DFT results

## Σ25 (430)[001] symmetric tilt grain boundary in fcc Au
r2SCAN + Landauer transport results
remark: this method missed its lab check; may depend on the cell's size
AR: 0.125 fΩ m²
mean probability of electron backscattering at the interface: 10.1 %
specific Landauer conductance (per unit area): 0.8082 ×10¹⁵ S/m²

## gas-phase dissociative electron attachment e⁻ + Mg(OH)(OtBu) → Mg(OH)⁻ + OtBu
r2SCAN-D4//ωB97X-D3(BJ) results
remark: not checked against measurements
thermodynamic threshold energy at 0 K: 2.86 eV

## hydrogen-covered silicon (001)-2×1 surface with a single subsurface carbon atom immediately under the reacting site, reaction BH3(g) + H* → BH2* + H2(g) (exchange with a surface group; the two bonds swap partners) at a surface Si atom, 2.36 nm² surface cell
rev-vdW-DF2//r2SCAN+rVV10 results
remark: not checked against measurements; a barrierless path may exist; a higher saddle may lie on the way; the saddle covers only a later part of the step; the saddle may be that of another motion
E_act, measured from the start of the reaction coordinate: 0.35 eV
energy of the transition state above the separated reactants: -0.16 eV
reverse reaction barrier relative to the adsorbed product state: 0.16 eV

## isolated neutral Cr–Pt diatomic system, best candidate found for the electronic ground state
scalar-relativistic r2SCAN results
HOMO eigenvalue at an interatomic distance of 0.7 Å: -4.39 eV
HOMO eigenvalue at an interatomic distance of 0.8 Å: -4.23 eV
HOMO eigenvalue at an interatomic distance of 0.9 Å: -4.24 eV
HOMO eigenvalue at an interatomic distance of 1 Å: -4.23 eV
HOMO eigenvalue at an interatomic distance of 1.1 Å: -4.15 eV
HOMO eigenvalue at an interatomic distance of 1.2 Å: -4.19 eV

## dimer-reconstructed Si(100)-(2×1) surface with each dimer atom capped by one H, etch step (*Si)2(*SiH)SiH + Cl2(g) → (*Si)(*SiH)SiHCl + *SiCl (Cl2 breaking the Si-Si back bond), 1.18 nm² surface cell
rev-vdW-DF2//r2SCAN+rVV10 results
remark: not checked against measurements; other bonds change too
reaction energy relative to the separated reactants: -2.02 eV

## amorphous In-Zn-O with In:Zn = 1:2, O atom (bonded to 1 In and 3 Zn; 3.03 Å from the defect) at an O vacancy (charge +2; the missing O was bonded to 1 In and 3 Zn; nearest metals Zn at 2.0 Å, Zn at 2.2 Å, In at 2.4 Å, Zn at 2.7 Å and Zn at 3.3 Å)
LAK on r2SCAN geometries results
remark: such values missed their lab check; a learned potential made the glass; includes a lasting rearrangement of the glass
¹⁷O quadrupole coupling constant (C_Q): 2.81 MHz

## α-cristobalite SiO2(101) surface with a single-silanol density of 4.9 nm⁻², reaction aniline → NHPh* + H* (by N-H scission, opening one of the surface's Si-O bonds), 1.63 nm² supercell
HSE06-D3(BJ)//r2SCAN+rVV10 results
remark: not checked against measurements
reaction energy to the adsorbed products, relative to the separated reactants: 0.66 eV

## ligand exchange [NbO(OH)3(H2O)2] + C3H4O4 → [NbO(C3H2O4)(OH)(H2O)2] + 2 H2O in water, ligand, in any protonation state: malonate
ωB97M-V/SMD//B3LYP-D4 with no outer waters results
remark: not checked against measurements, and ωB97M-V/SMD's mean absolute error on binding constants is 8.1 log units
base-10 logarithm of the equilibrium constant at 25 °C: 4.0
standard reaction free energy ΔG° at 25 °C: -23.0 kJ mol⁻¹